Relaxed structures from a DFT study of these cases:
- P on Si's site with added H near the interface of HfO2/SiO2 on Si(001)
- P on Si's site near the interface of HfO2/SiO2 on Si(001)

They can include metastable forms and reference structures, such as a clean host or a free molecule. Learned potentials proposed many of the starting structures, and made any amorphous part.

A periodic cell (H4Hf33O130PSi121, net moment 1 μB), relaxed in r2SCAN:
289
Lattice="10.8885 0 0 0 10.8885 0 1.0762 -0.3654 37.9438" pbc="T T T"
O 2.868 2.719 0.126
O 8.332 8.102 0.182
Si 9.474 9.26 0.247
Si 4.046 3.846 0.271
Si 1.603 1.725 0.402
Si 2.018 7.04 0.356
Si 4.12 9.376 0.403
Si 7.524 1.789 0.549
Si 7.213 6.962 0.482
Si 9.197 3.57 0.589
Si 0.258 8.139 1.523
Si 2.841 0.041 1.596
Si 5.689 2.771 1.635
Si 8.498 0.011 1.698
Si 3.041 5.454 1.702
Si 5.648 8.185 1.732
Si 0.116 2.756 1.841
Si 8.322 5.375 1.782
Si 4.289 1.366 2.96
Si 9.804 6.784 2.98
Si 1.546 9.519 2.983
Si 7.052 9.561 3.033
Si 1.579 4.148 3.057
Si 6.941 4.091 3.144
Si 4.355 6.79 3.113
Si 9.798 1.283 3.18
Si 5.648 0.015 4.371
Si 2.947 2.727 4.362
Si 8.364 2.695 4.427
Si 0.234 5.48 4.428
Si 2.928 8.177 4.373
Si 8.425 8.154 4.354
Si 5.655 5.451 4.52
Si 0.273 10.824 4.479
Si 4.304 9.528 5.75
Si 1.625 1.36 5.772
Si 7 1.35 5.773
Si 4.267 4.064 5.799
Si 9.752 4.079 5.76
Si 1.588 6.833 5.775
Si 7.077 6.817 5.782
Si 9.753 9.486 5.787
Si 2.97 0.006 7.144
Si 8.384 -0.01 7.109
Si 0.232 2.714 7.116
Si 5.653 2.708 7.137
Si 8.405 5.43 7.149
Si 2.926 5.457 7.133
Si 5.69 8.174 7.115
Si 0.223 8.146 7.156
Si 4.329 1.356 8.526
Si 9.746 1.351 8.476
Si 1.565 4.099 8.488
Si 7.028 4.05 8.495
Si 4.338 6.788 8.474
Si 9.747 6.797 8.521
Si 1.593 9.519 8.488
Si 7.046 9.535 8.49
Si 11.087 -0.029 9.833
Si 2.963 2.764 9.83
Si 2.994 8.168 9.819
Si 5.704 -0.012 9.872
Si 8.368 2.674 9.869
Si 5.689 5.422 9.853
Si 11.074 5.419 9.871
Si 8.39 8.181 9.87
Si 1.587 1.366 11.099
Si 1.606 6.807 11.13
Si 9.681 4.062 11.231
Si 7.024 6.811 11.209
Si 4.371 9.498 11.219
Si 7.057 1.301 11.306
Si 4.343 4.086 11.254
Si 9.731 9.537 11.275
Si 3.014 0.077 12.424
Si 11.069 2.638 12.459
Si 2.947 5.502 12.524
Si 11.215 8.196 12.508
Si 5.649 2.647 12.611
Si 8.398 5.526 12.594
Si 5.691 8.107 12.649
Si 8.339 -0.099 12.762
Si 1.606 4.002 13.689
Si 1.698 9.608 13.75
Si 9.935 6.834 13.873
Si 4.345 1.259 13.982
Si 9.732 1.379 13.963
Si 4.237 6.81 14.019
Si 7.026 9.314 14.208
Si 7.314 4.92 14.627
Si 2.689 2.498 15.082
P 5.062 4.954 15.1
Si 11.089 5.177 15.083
Si 0.55 0.203 15.166
Si 3.284 8.705 15.241
Si 8.768 3.112 15.284
Si 5.137 10.299 15.266
Si 8.402 7.667 15.438
O 1.599 1.378 15.589
O 7.665 6.21 15.642
O 10.049 4.061 15.752
H 0.993 5.84 16.146
O 3.017 3.303 16.456
O 8.234 2.234 16.563
O 11.206 10.258 16.564
H 5.393 -0.159 16.671
O 5.09 5.506 16.675
O 2.474 8.628 16.699
O 8.902 8.074 16.956
Si 1.282 9.373 17.543
O 6.468 3.623 17.823
Si 7.842 2.78 18.037
Si 2.586 3.39 18.005
O 10.075 5.935 17.988
O 1.066 3.977 18.139
Si 5.299 4.713 18.081
Si 9.787 7.514 18.207
O 11.209 8.285 18.253
O 2.709 1.922 18.644
O 9.2 3.527 18.56
O 3.828 4.255 18.629
Si 10.503 4.525 18.675
O 1.983 10.28 18.686
O 7.375 1.595 19.008
O 5.934 5.629 19.259
Si 2.069 0.763 19.55
O 8.984 7.743 19.628
O 11.45 1.279 19.895
O 6.634 10.122 19.979
O 10.719 4.804 20.244
Si 7.501 0.594 20.259
O 9.101 0.304 20.399
Si 6.361 5.236 20.779
O 2.915 0.564 20.906
Si 10.364 1.058 21.045
O 7.804 4.579 21.062
Si 9.176 8.015 21.22
Hf 5.974 8.843 21.308
O 5.26 4.2 21.408
O 6.354 6.702 21.494
O 10.347 8.98 21.569
O 7.07 1.231 21.67
O 3.223 5.783 21.656
Hf 9.687 4.49 21.827
O 10.007 2.446 21.883
O 4.125 8.26 21.885
O 7.834 8.604 22.042
O 9.301 6.612 22.086
O 1.526 7.724 22.146
O 2.844 3.158 22.161
Si 3.87 4.393 22.18
O 10.992 0.301 22.336
Si 2.989 7.21 22.365
O 5.362 10.311 22.582
Hf 3.139 1.053 22.806
O 11.267 4.832 23.143
Hf 0.665 9.258 23.119
Hf 7.555 6.662 23.323
O 2.554 9.975 23.303
Hf 6.56 0.87 23.552
O 4.893 1.99 23.596
O 1.565 1.835 23.72
O 3.82 4.629 23.838
O 6.447 5.033 23.809
O 8.835 4.887 23.944
Hf 10.41 1.563 23.952
O 8.388 2.011 24.008
O 3.321 7.229 24.042
O 5.856 7.638 24.037
Hf 4.414 9.212 24.124
Hf 1.826 3.849 24.164
Hf 10.406 6.054 24.725
O 11.435 7.85 24.654
O 10.612 10.627 24.732
O 8.702 7.472 24.782
O 6.2 10.162 24.896
Hf 7.481 3.632 25.008
Hf 5.017 5.944 24.977
O 3.699 0.361 25.052
O 10.982 3.093 25.254
O 1.358 5.501 25.457
O 6.566 1.688 25.557
Hf 4.526 2.22 25.731
O 2.699 3.03 25.888
O 5.567 4.033 25.921
Hf 2.133 7.336 26.001
O 3.695 8.79 26.026
O 6.68 6.286 26.319
O 3.736 6.041 26.5
O 8.583 9.786 26.522
O 9.768 6.011 26.601
Hf 6.797 -0.232 26.761
O 1.438 0.793 26.844
Hf 8.277 7.601 26.778
Hf 10.501 10.439 26.784
O 7.976 3.773 26.902
O 1.259 9.136 26.863
Hf 3 10.489 26.901
O 9.907 1.471 27.031
Hf 0.919 2.732 27.149
O 4.675 0.895 27.352
O 6.478 8.825 27.555
Hf 6.49 4.929 27.887
O 9.953 7.957 28.017
O 1.922 6.917 28.063
O 7.252 1.144 28.194
O 10.372 3.93 28.197
O 2.225 3.803 28.311
Hf 8.858 2.511 28.375
O 4.889 3.669 28.439
Hf 3.355 5.487 28.483
O 8.003 6.185 28.544
Hf 9.935 5.87 28.744
O 5.203 6.397 28.841
O 2.753 9.733 28.86
O 10.601 10.348 28.869
Hf 11.702 8.526 28.971
Hf 5.583 1.889 29.203
O 0.909 1.881 29.343
O 7.281 3.484 29.401
Hf 5.749 8.336 29.386
O 5.392 10.491 29.655
O 3.712 1.516 29.893
O 11.051 6.949 30.107
Hf 2.342 2.981 30.193
O 9.262 1.894 30.268
O 2.89 5.123 30.372
O 7.363 8.208 30.366
Hf 3.587 10.371 30.515
Hf 10.884 0.503 30.579
O 9.522 4.675 30.736
O 4.386 8.478 30.883
O 0.907 9.373 30.879
O 5.837 2.51 31.234
Hf 7.914 3.255 31.391
O 1.928 0.867 31.6
O 1.042 3.698 31.647
Si 7.696 8.413 31.934
Si 10.563 4.513 31.953
O 3.49 3.391 32.063
O 7.059 4.938 32.072
Hf 11.15 7.877 32.132
O 9.158 7.854 32.196
O 9.866 0.101 32.269
O 2.381 7.22 32.252
O 7.446 9.962 32.302
Si 4.816 2.605 32.508
Hf 2.5 5.193 32.452
O 7.794 1.716 32.624
O 11.221 5.824 32.616
O 3.193 9.844 32.692
O 6.488 7.599 32.756
Si 8.393 0.255 32.913
O 4.243 1.123 32.877
O 4.711 5.952 32.939
Si 2.729 0.482 32.987
Hf 4.041 7.96 32.952
O 9.749 3.598 33.058
Si 6.361 5.946 33.09
O 5.429 3.317 33.841
O 11.184 8.722 33.924
O 1.911 0.781 34.31
O 2.424 5.202 34.413
O 8.25 0.068 34.536
O 7.172 5.841 34.503
Si 9.971 3.442 34.719
O 3.4 7.623 34.809
O 11.497 2.886 35.063
O 8.777 2.513 35.249
O 9.245 7.468 35.235
O 3.476 2.541 35.322
O 9.627 4.916 35.273
Si 1.945 1.959 35.437
Si 5.104 2.797 35.368
Si 2.429 6.455 35.433
Si 10.743 8.138 35.354
O 6.188 1.569 35.515
Si 8.473 6.061 35.465
Si 7.802 1.243 35.551
O 11.81 6.98 35.724
O 5.436 3.804 36.61
O 10.801 9.223 36.594
O 1.858 1.268 36.901
O 2.864 5.885 36.894
O 8.155 0.778 37.048
O 7.858 5.991 36.968
H 5.849 9.583 37.138
H 10.76 3.63 37.206
O 4.117 7.873 37.866

A periodic cell (H4Hf33O130PSi121, charge +1), relaxed in r2SCAN:
289
Lattice="10.8885 0 0 0 10.8885 0 1.0762 -0.3654 37.9438" pbc="T T T"
O 2.86 2.729 0.148
O 8.325 8.112 0.203
Si 9.469 9.268 0.237
Si 4.04 3.854 0.262
Si 2.013 7.043 0.344
Si 1.595 1.732 0.395
Si 4.114 9.386 0.395
Si 7.519 1.798 0.539
Si 7.208 6.966 0.474
Si 9.191 3.58 0.582
Si 0.252 8.145 1.52
Si 2.834 0.049 1.595
Si 5.683 2.778 1.635
Si 8.492 0.02 1.693
Si 3.036 5.461 1.701
Si 5.641 8.191 1.728
Si 0.106 2.764 1.839
Si 8.316 5.381 1.784
Si 4.282 1.373 2.955
Si 1.572 4.155 3.05
Si 9.8 6.79 2.975
Si 1.537 9.526 2.978
Si 7.046 9.57 3.024
Si 6.931 4.102 3.143
Si 4.346 6.801 3.109
Si 9.788 1.294 3.175
Si 5.641 0.021 4.367
Si 2.94 2.734 4.358
Si 8.352 2.703 4.424
Si 0.226 5.486 4.426
Si 2.917 8.186 4.372
Si 8.417 8.162 4.35
Si 5.644 5.465 4.524
Si 0.261 10.832 4.475
Si 4.298 9.534 5.744
Si 1.617 1.367 5.766
Si 6.992 1.354 5.767
Si 4.258 4.069 5.795
Si 9.741 4.085 5.753
Si 1.582 6.837 5.772
Si 7.072 6.83 5.782
Si 9.747 9.489 5.782
Si 2.958 0.009 7.139
Si 8.375 -0.007 7.106
Si 0.215 2.715 7.106
Si 5.647 2.713 7.131
Si 8.398 5.438 7.146
Si 2.918 5.462 7.132
Si 5.678 8.188 7.125
Si 0.214 8.15 7.156
Si 4.321 1.361 8.516
Si 9.737 1.351 8.471
Si 1.542 4.107 8.476
Si 7.021 4.055 8.486
Si 4.33 6.791 8.473
Si 9.734 6.806 8.52
Si 1.587 9.524 8.486
Si 7.046 9.545 8.498
Si 11.068 -0.034 9.832
Si 2.924 2.75 9.802
Si 5.688 5.424 9.848
Si 2.987 8.172 9.819
Si 5.682 0.003 9.885
Si 8.369 2.688 9.861
Si 11.063 5.428 9.871
Si 8.376 8.18 9.88
Si 1.572 1.355 11.095
Si 1.601 6.81 11.128
Si 4.309 4.092 11.22
Si 9.682 4.062 11.234
Si 7.017 6.801 11.219
Si 4.372 9.489 11.226
Si 7.095 1.298 11.312
Si 9.724 9.529 11.28
Si 2.984 0.046 12.414
Si 5.488 2.509 12.49
Si 11.063 2.63 12.466
Si 2.935 5.503 12.528
Si 11.206 8.184 12.515
Si 8.387 5.511 12.604
Si 5.69 8.1 12.66
Si 8.341 -0.112 12.782
Si 1.6 4 13.685
Si 1.683 9.591 13.767
Si 9.928 6.821 13.883
Si 4.306 1.214 14.005
Si 9.731 1.37 13.973
Si 4.234 6.802 14.021
Si 7.028 9.303 14.222
Si 7.341 4.934 14.669
Si 2.663 2.496 15.091
P 5.087 4.944 15.08
Si 11.097 5.176 15.096
Si 0.538 0.19 15.188
Si 8.78 3.103 15.309
Si 3.277 8.691 15.255
Si 5.139 10.275 15.283
Si 8.418 7.675 15.461
O 1.575 1.381 15.592
O 7.677 6.222 15.672
O 10.068 4.047 15.751
H 1.01 5.843 16.147
O 3.023 3.302 16.447
O 8.248 2.213 16.57
O 11.207 10.242 16.578
H 5.383 -0.152 16.679
O 5.084 5.455 16.653
O 2.473 8.616 16.704
O 8.928 8.087 16.963
Si 1.288 9.362 17.567
O 6.48 3.606 17.796
Si 7.851 2.765 18.049
Si 2.588 3.381 18.006
O 10.077 5.927 17.977
O 1.072 3.977 18.126
Si 5.31 4.688 18.082
Si 9.797 7.504 18.225
O 11.223 8.266 18.265
O 9.21 3.519 18.548
O 2.709 1.907 18.622
O 3.837 4.239 18.622
Si 10.51 4.521 18.683
O 1.994 10.275 18.691
O 7.37 1.586 19.011
O 5.948 5.613 19.242
Si 2.078 0.761 19.559
O 8.986 7.735 19.629
O 0.571 1.276 19.893
O 6.639 10.112 19.977
O 10.726 4.803 20.243
Si 7.507 0.581 20.265
O 9.111 0.303 20.38
Si 6.371 5.233 20.775
O 2.932 0.566 20.903
Si 10.367 1.055 21.043
O 7.813 4.571 21.043
Si 9.18 8.014 21.225
Hf 5.975 8.843 21.32
O 5.265 4.201 21.398
O 6.366 6.703 21.478
O 10.357 8.977 21.555
O 7.085 1.218 21.675
O 3.227 5.781 21.65
Hf 9.69 4.487 21.835
O 10.009 2.445 21.874
O 4.126 8.256 21.865
O 7.842 8.606 22.046
O 9.303 6.608 22.082
O 1.528 7.721 22.141
O 2.855 3.154 22.156
Si 3.877 4.392 22.177
O 10.99 0.297 22.334
Si 2.993 7.209 22.359
O 5.357 10.315 22.585
Hf 3.15 1.053 22.813
O 11.272 4.829 23.139
Hf 0.669 9.254 23.116
Hf 7.56 6.666 23.325
O 2.557 9.973 23.297
Hf 6.566 0.867 23.56
O 4.902 1.993 23.599
O 1.569 1.834 23.714
O 3.825 4.63 23.833
O 6.452 5.036 23.802
O 8.84 4.884 23.935
Hf 10.415 1.56 23.954
O 8.392 2.011 24.006
O 3.327 7.232 24.035
O 5.858 7.642 24.021
Hf 4.413 9.214 24.127
Hf 1.832 3.848 24.163
O 11.439 7.847 24.65
Hf 10.411 6.051 24.725
O 10.617 10.625 24.73
O 8.708 7.47 24.78
O 6.202 10.16 24.898
O 3.701 0.361 25.047
Hf 7.484 3.632 25.006
Hf 5.021 5.945 24.972
O 10.986 3.093 25.251
O 1.363 5.5 25.454
O 6.572 1.687 25.559
Hf 4.532 2.222 25.736
O 2.703 3.029 25.885
O 5.571 4.034 25.913
Hf 2.135 7.335 25.999
O 3.698 8.79 26.026
O 6.683 6.286 26.311
O 3.741 6.041 26.496
O 8.586 9.784 26.52
O 9.772 6.008 26.599
Hf 6.8 -0.236 26.765
O 1.44 0.793 26.842
Hf 8.28 7.601 26.778
Hf 10.503 10.438 26.783
O 7.979 3.772 26.899
O 1.26 9.135 26.86
Hf 3.001 10.489 26.9
O 9.909 1.471 27.027
Hf 0.92 2.732 27.146
O 4.676 0.892 27.351
O 6.484 8.819 27.555
Hf 6.491 4.928 27.881
O 9.955 7.954 28.015
O 1.922 6.914 28.06
O 7.254 1.141 28.195
O 10.374 3.928 28.197
O 2.228 3.8 28.309
Hf 8.859 2.51 28.371
O 4.892 3.663 28.428
Hf 3.356 5.486 28.479
O 8.004 6.184 28.54
Hf 9.937 5.868 28.742
O 5.204 6.393 28.839
O 2.753 9.73 28.856
O 10.602 10.346 28.867
Hf 11.704 8.525 28.967
Hf 5.584 1.888 29.199
O 0.909 1.879 29.343
O 7.281 3.483 29.398
Hf 5.752 8.331 29.384
O 5.392 10.485 29.651
O 3.715 1.513 29.895
O 11.051 6.95 30.108
Hf 2.343 2.978 30.191
O 9.261 1.893 30.268
O 2.893 5.122 30.37
O 7.365 8.207 30.368
Hf 3.588 10.367 30.51
Hf 10.884 0.502 30.576
O 9.521 4.674 30.737
O 4.387 8.475 30.883
O 0.91 9.373 30.876
O 5.839 2.507 31.233
Hf 7.913 3.253 31.385
O 1.929 0.867 31.601
O 1.043 3.7 31.645
Si 7.696 8.415 31.935
Si 10.564 4.513 31.951
O 3.491 3.391 32.063
O 7.061 4.936 32.075
Hf 11.149 7.876 32.122
O 9.158 7.857 32.204
O 9.868 0.1 32.269
O 2.381 7.221 32.252
O 7.444 9.963 32.305
Hf 2.5 5.194 32.444
Si 4.817 2.606 32.504
O 7.797 1.72 32.63
O 11.221 5.825 32.615
O 3.198 9.846 32.693
O 6.488 7.6 32.757
Si 8.395 0.256 32.91
O 4.244 1.128 32.889
O 4.711 5.951 32.94
Hf 4.043 7.961 32.945
Si 2.732 0.482 32.985
O 9.753 3.599 33.061
Si 6.361 5.947 33.087
O 5.428 3.321 33.84
O 11.191 8.719 33.923
O 1.912 0.783 34.311
O 2.419 5.201 34.412
O 8.253 0.07 34.538
O 7.171 5.842 34.505
Si 9.971 3.444 34.715
O 3.402 7.624 34.812
O 11.494 2.888 35.073
O 9.247 7.47 35.245
O 3.475 2.544 35.337
O 8.778 2.519 35.259
O 9.628 4.917 35.279
Si 10.747 8.138 35.348
Si 1.943 1.962 35.43
Si 5.102 2.799 35.361
Si 2.429 6.457 35.423
Si 7.801 1.247 35.543
O 6.188 1.574 35.522
Si 8.474 6.062 35.458
O 11.814 6.986 35.74
O 5.432 3.806 36.61
O 10.795 9.227 36.593
O 1.853 1.272 36.902
O 2.866 5.884 36.891
O 8.147 0.782 37.048
O 7.859 5.992 36.968
H 5.843 9.593 37.133
H 10.764 3.655 37.208
O 4.109 7.882 37.874

A periodic cell (H4Hf33O130PSi121, charge +1), relaxed in r2SCAN:
289
Lattice="10.8885 0 0 0 10.8885 0 1.0762 -0.3654 37.9438" pbc="T T T"
O 2.872 2.724 0.144
O 8.335 8.107 0.2
Si 9.479 9.262 0.247
Si 4.052 3.849 0.27
Si 1.607 1.727 0.402
Si 2.025 7.04 0.356
Si 4.124 9.38 0.397
Si 7.53 1.79 0.548
Si 7.216 6.963 0.481
Si 9.203 3.57 0.584
Si 0.265 8.14 1.522
Si 2.845 0.043 1.592
Si 5.696 2.775 1.636
Si 8.504 0.014 1.7
Si 3.051 5.457 1.706
Si 5.651 8.19 1.729
Si 0.119 2.758 1.84
Si 8.328 5.375 1.777
Si 4.292 1.368 2.954
Si 9.809 6.783 2.972
Si 1.551 9.522 2.98
Si 7.054 9.566 3.031
Si 6.95 4.096 3.144
Si 1.582 4.15 3.053
Si 4.365 6.797 3.116
Si 9.803 1.288 3.181
Si 8.429 8.153 4.343
Si 5.647 0.02 4.367
Si 2.95 2.727 4.355
Si 8.37 2.699 4.428
Si 0.235 5.481 4.422
Si 2.933 8.182 4.372
Si 5.672 5.462 4.522
Si 0.279 10.827 4.476
Si 1.631 1.361 5.772
Si 6.999 1.356 5.767
Si 4.273 4.069 5.78
Si 9.758 4.082 5.762
Si 1.589 6.835 5.765
Si 7.093 6.829 5.792
Si 4.306 9.535 5.751
Si 9.754 9.484 5.77
Si 8.38 -0.019 7.088
Si 0.238 2.715 7.117
Si 5.654 2.722 7.126
Si 2.935 5.459 7.112
Si 0.223 8.15 7.142
Si 5.697 8.19 7.118
Si 2.971 0.009 7.153
Si 8.423 5.436 7.159
Si 9.737 1.334 8.449
Si 4.336 1.373 8.52
Si 1.592 4.099 8.474
Si 7.02 4.067 8.49
Si 4.337 6.794 8.454
Si 9.774 6.804 8.531
Si 1.582 9.514 8.485
Si 7.048 9.554 8.502
Si 11.063 -0.038 9.822
Si 8.358 2.659 9.827
Si 2.978 2.774 9.837
Si 3 8.166 9.805
Si 5.717 0.034 9.884
Si 5.673 5.441 9.853
Si 11.144 5.436 9.867
Si 8.386 8.176 9.866
Si 1.578 1.358 11.058
Si 9.709 4.043 11.123
Si 1.684 6.798 11.18
Si 7.002 6.826 11.216
Si 4.353 9.533 11.178
Si 7.049 1.355 11.339
Si 4.356 4.096 11.274
Si 9.71 9.52 11.274
Si 2.979 0.074 12.403
Si 11.069 2.644 12.389
Si 8.382 5.431 12.49
Si 11.203 8.156 12.484
Si 3.027 5.49 12.635
Si 5.666 8.19 12.631
Si 5.698 2.764 12.72
Si 8.32 -0.083 12.758
Si 1.577 3.984 13.671
Si 9.94 6.649 13.732
Si 1.669 9.594 13.741
Si 4.272 1.319 13.94
Si 9.773 1.356 13.891
Si 7.078 4.214 14.072
Si 4.294 6.942 14.108
Si 6.834 9.514 14.227
O 9.084 7.538 14.821
Si 0.523 0.211 15.122
Si 2.622 2.492 15.06
Si 11.041 5.114 15.056
Si 8.771 2.986 15.226
P 6.068 6.018 15.336
Si 3.193 8.774 15.317
Si 4.978 10.445 15.324
O 1.566 1.372 15.615
O 9.903 4.082 15.702
Si 7.77 7.84 15.682
H 0.879 5.829 16.128
O 3.049 3.354 16.367
O 8.233 2.164 16.527
O 11.048 10.298 16.497
H 5.323 -0.004 16.705
O 5.348 5.657 16.729
O 2.293 8.649 16.716
O 8.297 7.848 17.227
Si 1.067 9.408 17.523
O 6.543 3.624 17.758
Si 2.612 3.433 17.929
Si 7.885 2.73 18.013
O 9.968 5.917 17.997
O 1.097 4.056 18.078
Si 5.413 4.723 18.09
O 10.879 8.349 18.114
Si 9.534 7.456 18.265
O 9.256 3.462 18.507
O 3.896 4.296 18.494
O 2.683 1.954 18.562
Si 10.508 4.52 18.666
O 1.768 10.327 18.657
O 7.374 1.571 18.989
O 6.019 5.587 19.3
Si 2.014 0.818 19.506
O 8.889 7.672 19.744
O 11.439 1.41 19.903
O 6.678 10.092 19.994
O 10.721 4.784 20.23
Si 7.519 0.583 20.264
O 9.127 0.333 20.388
O 2.897 0.581 20.83
Si 6.407 5.212 20.839
Si 10.374 1.096 21.058
O 7.845 4.544 21.09
Si 9.167 8.006 21.309
Hf 5.999 8.826 21.342
O 5.277 4.187 21.42
O 6.401 6.685 21.529
O 10.351 8.979 21.567
O 7.077 1.228 21.664
O 3.237 5.772 21.654
O 4.146 8.235 21.847
O 10.01 2.459 21.923
Hf 9.723 4.499 21.86
O 2.859 3.148 22.135
O 1.544 7.726 22.126
O 7.843 8.607 22.136
Si 3.879 4.382 22.185
O 9.325 6.609 22.165
O 11.02 0.307 22.319
Si 3.005 7.205 22.358
O 5.364 10.303 22.582
Hf 3.144 1.048 22.756
Hf 0.686 9.254 23.115
O 11.296 4.837 23.154
O 2.576 9.976 23.267
Hf 7.562 6.66 23.392
Hf 6.57 0.857 23.555
O 4.888 1.963 23.585
O 1.592 1.825 23.714
O 3.825 4.612 23.84
O 6.457 5.016 23.818
Hf 10.429 1.55 23.97
O 8.402 1.982 24.022
O 8.853 4.869 23.975
O 3.332 7.229 24.033
O 5.856 7.632 24.057
Hf 4.416 9.219 24.147
Hf 1.84 3.837 24.183
O 11.46 7.842 24.645
Hf 10.419 6.051 24.746
O 10.638 10.608 24.728
O 8.727 7.473 24.821
O 6.213 10.152 24.895
Hf 7.489 3.612 25.021
Hf 5.02 5.926 24.99
O 3.708 0.329 25.061
O 11 3.077 25.258
O 1.37 5.49 25.472
O 6.565 1.677 25.551
Hf 4.526 2.197 25.725
O 2.708 3.02 25.9
O 5.569 4.014 25.926
Hf 2.142 7.325 26.014
O 3.702 8.776 26.039
O 6.696 6.268 26.316
O 3.744 6.031 26.507
O 8.595 9.781 26.532
O 9.793 6.005 26.623
Hf 6.808 -0.244 26.768
O 1.449 0.782 26.849
Hf 8.288 7.595 26.811
Hf 10.513 10.43 26.792
O 7.984 3.759 26.91
O 1.265 9.123 26.871
Hf 3.007 10.477 26.918
O 9.916 1.462 27.028
Hf 0.93 2.721 27.167
O 4.679 0.892 27.355
O 6.49 8.812 27.56
Hf 6.5 4.918 27.897
O 9.955 7.949 28.041
O 1.934 6.909 28.072
O 7.257 1.135 28.193
O 10.379 3.915 28.206
O 2.234 3.795 28.322
Hf 8.867 2.496 28.382
O 4.897 3.669 28.455
Hf 3.367 5.478 28.498
O 8.011 6.173 28.554
Hf 9.946 5.854 28.763
O 5.214 6.391 28.844
O 2.759 9.723 28.872
O 10.613 10.341 28.871
Hf 0.822 8.515 28.982
Hf 5.589 1.884 29.207
O 0.918 1.871 29.347
O 7.292 3.473 29.405
Hf 5.758 8.329 29.396
O 5.4 10.481 29.655
O 3.721 1.507 29.9
O 11.066 6.934 30.119
Hf 2.35 2.971 30.204
O 9.269 1.881 30.274
O 2.898 5.115 30.383
O 7.373 8.201 30.373
Hf 3.599 10.364 30.524
Hf 10.892 0.492 30.587
O 9.531 4.666 30.744
O 4.396 8.471 30.892
O 0.908 9.364 30.887
O 5.846 2.499 31.238
Hf 7.921 3.245 31.398
O 1.936 0.859 31.605
O 1.049 3.689 31.656
Si 7.704 8.404 31.942
Si 10.571 4.504 31.962
O 3.498 3.381 32.071
O 7.065 4.927 32.078
Hf 11.157 7.866 32.139
O 9.165 7.844 32.207
O 9.875 0.093 32.277
O 2.389 7.212 32.261
O 7.454 9.953 32.31
Si 4.825 2.595 32.512
Hf 2.509 5.185 32.461
O 7.802 1.709 32.634
O 11.229 5.814 32.627
O 3.199 9.836 32.699
O 6.494 7.59 32.761
Si 8.401 0.246 32.92
O 4.251 1.114 32.885
O 4.717 5.943 32.948
Si 2.736 0.474 32.993
Hf 4.049 7.952 32.96
O 9.754 3.59 33.066
Si 6.367 5.937 33.094
O 5.438 3.309 33.845
O 11.196 8.715 33.932
O 1.918 0.776 34.316
O 2.428 5.194 34.425
O 8.258 0.061 34.545
O 7.18 5.833 34.508
Si 9.977 3.436 34.724
O 3.408 7.616 34.82
O 11.502 2.882 35.071
O 9.254 7.463 35.246
O 3.483 2.536 35.334
O 8.785 2.507 35.262
O 9.633 4.909 35.283
Si 1.951 1.956 35.438
Si 5.111 2.791 35.37
Si 2.436 6.449 35.439
Si 10.752 8.133 35.359
O 6.195 1.564 35.527
Si 8.481 6.056 35.467
Si 7.808 1.237 35.554
O 11.819 6.978 35.743
O 5.441 3.801 36.614
O 10.805 9.222 36.599
O 1.862 1.267 36.907
O 2.872 5.878 36.903
O 7.863 5.99 36.972
O 8.157 0.771 37.056
H 5.855 9.587 37.135
H 10.775 3.635 37.206
O 4.121 7.876 37.871
